First-principles data

Ge4Te3Se (R3m) by r²SCAN -> electronic part of the relative permittivity at the r²SCAN level 36.11
Ba₃Ga₂O₆ (P2₁/c) by r²SCAN -> crystallographic density Dx 5.26 g cm⁻³, signed distance to the hull of all other phases (positive above) 29 meV atom⁻¹, cohesive energy 5.21 eV atom⁻¹
HfTi5C3 (C2/m) by r²SCAN -> bulk modulus B 147 GPa
Sr5Cd3 (I4/mcm) by r²SCAN -> crystallographic density Dx 4.08 g cm⁻³, signed distance to the hull of all other phases (positive above) 3 meV atom⁻¹, cohesive energy 1.79 eV atom⁻¹, DOS(EF) 0.80 per eV per atom
Sc₂AsTe (R-3m) by r2SCAN+rVV10 -> magnetic moment 0.0 Bohr magnetons per atom
ErPt₂Si₂ (P4/nmm) by r²SCAN -> modulus of rigidity 31 GPa, Young's modulus (Y) 87 GPa
Tm₂TiO₅ (Pnma), Na interstitial defect (Naᵢ) by the study of a defect in HSE06 (with r2SCAN's lattice and size correction) (remark: 4f levels left out) -> donor ionisation energy EC − ED calculated with HSE06 0.77 eV, depth of the deepest CTL from the closest band edge (HSE06 hybrid functional) 0.77 eV
ordered Cu₂Sn₀.₇₅Ge₀.₂₅S₃ (P1) by HSE -> crystallographic density Dx 4.59 g cm⁻³, signed distance to the hull of all other phases (positive above) 3 meV atom⁻¹